Formula; Case; Functional; Remark; Calculated reaction energy of the conversion reaction [eV]
clean β-Ga₂O₃(010); reaction Ga* + TaCl5(g) → [1 Ta in Ga's place, with 2 Cl adsorbed]* + GaCl3(g) at a top Ga atom (originally bonded to 3 O), 1.37 nm² cell; rev-vdW-DF2//r2SCAN+rVV10; "not checked against measurements; the surface is metastable, as it has a lower form"; -4.03